Calculations on BaSrIn2N2 (Imma) with rev-vdW-DF2 yield a near-Fermi-level density of states (DOS, window half-width ≈ 0.4 eV) of 0.217 states/eV per atom and a formation energy referenced to the P4/nmm phases of SrInN and BaInN of 20.45 meV atom⁻¹.

Calculations on orthorhombic YPdHgGe$_{2}$ (No. 22) with DFT (PBEsol) yield a near-Fermi-level density of states (DOS, window half-width ≈ 0.4 eV) of 0.276 states/eV per atom and a highest Gamma-point phonon wavenumber of the calculated cell of 283.0 cm⁻¹.

Calculations on hexagonal Fe$_{5}$Co (No. 189) with r2SCAN meta-GGA yield a near-Fermi-level density of states (DOS, window half-width ≈ 0.4 eV) of 1.328 states/eV per atom, a highest Gamma-point phonon wavenumber of the calculated cell of 346.9 cm⁻¹ and a mixing energy relative to Co and Fe in the P63/mmc structure of 75.38 meV atom⁻¹.

Calculations on orthorhombic ZrAlB$_{4}$ (No. 51) (2/2 superlattice) with HSE06 hybrid DFT yield a near-Fermi-level density of states (DOS, window half-width ≈ 0.4 eV) of 0.131 states/eV per atom, an arithmetic mean of the Voigt and Reuss shear moduli of 163.9 GPa, a Young's modulus (Voigt–Reuss–Hill average) of 396.8 GPa, a Poisson's ratio (Hill) of 0.210, a polycrystalline longitudinal elastic wave velocity v$_{l}$ of 9.657 km/s and a speed of sound (shear waves, polycrystal) of 5.850 km/s.

With vdW-DF-cx, we obtain for tetragonal ZrGa$_{2}$Al$_{3}$ (No. 115) a near-Fermi-level density of states (DOS, window half-width ≈ 0.4 eV) of 0.404 states/eV per atom.

Calculations on orthorhombic ordered ZrZnAl$_{0.5}$In$_{1.5}$ (No. 69) with DFT (PBEsol) yield a near-Fermi-level density of states (DOS, window half-width ≈ 0.4 eV) of 0.275 states/eV per atom, an arithmetic mean of the Voigt and Reuss shear moduli of 64.64 GPa, a Young's modulus (Voigt–Reuss–Hill average) of 159.9 GPa, a highest Gamma-point phonon wavenumber of the calculated cell of 285.8 cm⁻¹, a formation energy referenced to the P4/mmm phases of ZrZnAl$_{2}$ and ZrZnIn$_{2}$ of 20.26 meV atom⁻¹ and a Poisson's ratio (Hill) of 0.237.

With DFT-LDA, we obtain for Ga2PN (P4/mmm) a near-Fermi-level density of states (DOS, window half-width ≈ 0.4 eV) of 0.388 states/eV per atom.

With HSE06 hybrid DFT, we obtain for orthorhombic TiAuInGa (No. 47) a near-Fermi-level density of states (DOS, window half-width ≈ 0.4 eV) of 0.406 states/eV per atom, a highest Gamma-point phonon wavenumber of the calculated cell of 243.7 cm⁻¹ and a formation energy referenced to the P4/mmm phases of TiAuIn$_{2}$ and TiAuGa$_{2}$ of 26.31 meV atom⁻¹.

Calculations on monoclinic TaAu$_{5}$ (No. 10) with r2SCAN+D3(BJ)-ATM yield a near-Fermi-level density of states (DOS, window half-width ≈ 0.4 eV) of 0.589 states/eV per atom.

Calculations on hexagonal cobalt cyanamide (No. 194) with BLYP yield a near-Fermi-level density of states (DOS, window half-width ≈ 0.4 eV) of 0.446 states/eV per atom.

Calculations on monoclinic Ta$_{10}$PdPt (No. 12) with DFT-LDA yield a near-Fermi-level density of states (DOS, window half-width ≈ 0.4 eV) of 0.882 states/eV per atom.

With v2-sregTM, we obtain for monoclinic Nb$_{10}$CoRh (No. 12) ((100)-plane biaxial strain: +3%) a near-Fermi-level density of states (DOS, window half-width ≈ 0.4 eV) of 0.982 states/eV per atom.

Calculations on tetragonal ordered MgMnSi$_{0.75}$Ge$_{0.25}$ (No. 107) (+1.5% uniaxial strain parallel to [110]) with rev-vdW-DF2 (remark: not the ground state; doubtful: the result may owe much to the strain of another method's geometry) yield a near-Fermi-level density of states (DOS, window half-width ≈ 0.4 eV) of 0.617 states/eV per atom, a spin polarization near the Fermi level of -20.46 % and a maximum site-projected spin moment of 2.142 Bohr magnetons.

With vdW-DF3-opt2, we obtain for monoclinic Sc$_{6}$Sn$_{2}$SiTe$_{3}$ (No. 12) (at 1 GPa) a near-Fermi-level density of states (DOS, window half-width ≈ 0.4 eV) of 0.316 states/eV per atom.

Calculations on orthorhombic yttrium dicarbide (No. 65) with r2SCAN meta-GGA (remark: doubtful: the cells may differ in a second way, such as a distortion that only some of them made, so their differences needn't come from the stated change) yield a near-Fermi-level density of states (DOS, window half-width ≈ 0.4 eV) of 0.298 states/eV per atom and a highest Gamma-point phonon wavenumber of the calculated cell of 968.1 cm⁻¹.

With DFT-LDA, we obtain for cubic CoNi$_{3}$Si$_{8}$ (No. 221) (-1.5% uniaxial strain parallel to [110]) a near-Fermi-level density of states (DOS, window half-width ≈ 0.4 eV) of 0.169 states/eV per atom, an E$_{strained}$ − E$_{unstrained}$ of 2.053 meV atom⁻¹ and an axial stress under uniaxial loading (tensile positive) of -3.437 GPa.

Calculations on Ca2Pd2Ag (C2/m) with optPBE-vdW yield a near-Fermi-level density of states (DOS, window half-width ≈ 0.4 eV) of 0.342 states/eV per atom.

With PBEsol+SOC, we obtain for Mg5TiAl2 (C222) a near-Fermi-level density of states (DOS, window half-width ≈ 0.4 eV) of 0.691 states/eV per atom, a maximum site-projected spin moment of 0.690 Bohr magnetons and a maximum on-site orbital magnetic moment (absolute value) of 0.013 Bohr magnetons.

With DFT (PBEsol), we obtain for tetragonal BaSrCuO$_{2}$Se (No. 139) a near-Fermi-level density of states (DOS, window half-width ≈ 0.4 eV) of 0.345 states/eV per atom, an arithmetic mean of the Voigt and Reuss shear moduli of 39.03 GPa, a Young's modulus (Voigt–Reuss–Hill average) of 98.60 GPa, a highest Gamma-point phonon wavenumber of the calculated cell of 489.4 cm⁻¹, a formation energy referenced to the P4/mmm phases of Ba$_{2}$CuO$_{2}$Se and Sr$_{2}$CuO$_{2}$Se of 13.21 meV atom⁻¹ and a Poisson's ratio (Hill) of 0.263.

Calculations on hexagonal TiMo$_{2}$GaC$_{2}$ (No. 194) (using the TiMo$_{2}$AlC$_{2}$ cell parameters) with r2SCAN meta-GGA yield a near-Fermi-level density of states (DOS, window half-width ≈ 0.4 eV) of 0.418 states/eV per atom.

Calculations on V3C2N (C2/m) with SOGGA11 yield a near-Fermi-level density of states (DOS, window half-width ≈ 0.4 eV) of 0.691 states/eV per atom.

With r2SCAN meta-GGA, we obtain for orthorhombic Y$_{2}$Mn$_{2}$IrRuGe$_{4}$ (No. 21) a near-Fermi-level density of states (DOS, window half-width ≈ 0.4 eV) of 0.364 states/eV per atom, a spin polarization near the Fermi level of 35.58 %, a highest Gamma-point phonon wavenumber of the calculated cell of 291.1 cm⁻¹, a maximum site-projected spin moment of 3.403 Bohr magnetons and a formation energy referenced to the I$\bar{4}$m2 phases of YMnRuGe$_{2}$ and YMnIrGe$_{2}$ of -3.464 meV atom⁻¹.

Calculations on BaSrBeAs2 (Cm) with vdW-DF3-opt1 yield a near-Fermi-level density of states (DOS, window half-width ≈ 0.4 eV) of 0.130 states/eV per atom and a formation energy referenced to the Cmc21 phases of Sr$_{2}$BeAs$_{2}$ and Ba$_{2}$BeAs$_{2}$ of 10.23 meV atom⁻¹.

Calculations on orthorhombic PtPdCo$_{2}$ (No. 65) with DFT (PBEsol) yield a near-Fermi-level density of states (DOS, window half-width ≈ 0.4 eV) of 1.194 states/eV per atom, a spin polarization near the Fermi level of -64.51 %, a highest Gamma-point phonon wavenumber of the calculated cell of 266.4 cm⁻¹ and a maximum site-projected spin moment of 1.865 Bohr magnetons.

Calculations on tetragonal MgLaY (No. 107) with HSE06 hybrid DFT yield a near-Fermi-level density of states (DOS, window half-width ≈ 0.4 eV) of 0.989 states/eV per atom and a formation energy referenced to the P4/mmm phases of MgLa$_{2}$ and MgY$_{2}$ of 3.574 meV atom⁻¹.

With LDA (VWN), we obtain for monoclinic ordered Zr$_{0.5}$Ti$_{0.5}$Te$_{3}$ (No. 6) a near-Fermi-level density of states (DOS, window half-width ≈ 0.4 eV) of 0.345 states/eV per atom.

Calculations on monoclinic SbAsP$_{2}$ (No. 8) with r2SCAN+D3(BJ) yield a near-Fermi-level density of states (DOS, window half-width ≈ 0.4 eV) of 0.136 states/eV per atom, a highest Gamma-point phonon wavenumber of the calculated cell of 394.4 cm⁻¹ and a formation energy referenced to the P$\bar{3}$m1 phases of AsP and SbP of 9.321 meV atom⁻¹.

Calculations on trigonal ordered Sn$_{0.75}$Ge$_{0.25}$Te (No. 156) with rVV10 yield a near-Fermi-level density of states (DOS, window half-width ≈ 0.4 eV) of 0.140 states/eV per atom, a highest Gamma-point phonon wavenumber of the calculated cell of 162.1 cm⁻¹ and a formation energy referenced to the P3m1 phases of GeTe and SnTe of 4.584 meV atom⁻¹.

Calculations on tetragonal Ta$_{8}$NiSi$_{3}$ (No. 89) with DFT (PBEsol) yield a near-Fermi-level density of states (DOS, window half-width ≈ 0.4 eV) of 0.638 states/eV per atom, an arithmetic mean of the Voigt and Reuss shear moduli of 132.5 GPa, a Young's modulus (Voigt–Reuss–Hill average) of 333.1 GPa, a second-order elastic constant C$_{11}$ of 381.7 GPa, a second-order elastic constant C$_{12}$ of 162.8 GPa and a second-order elastic constant C$_{13}$ of 143.6 GPa.

Calculations on NbNi2Si2 (Fmmm) with AM05 yield a near-Fermi-level density of states (DOS, window half-width ≈ 0.4 eV) of 0.566 states/eV per atom.

With r2SCAN meta-GGA, we obtain for ScPdAgZn (Imm2) a near-Fermi-level density of states (DOS, window half-width ≈ 0.4 eV) of 0.519 states/eV per atom.

Calculations on Zr6Al2GaC3 (C2/m) (-1% biaxial strain in the (001) plane) with optB88-vdW yield a near-Fermi-level density of states (DOS, window half-width ≈ 0.4 eV) of 0.420 states/eV per atom.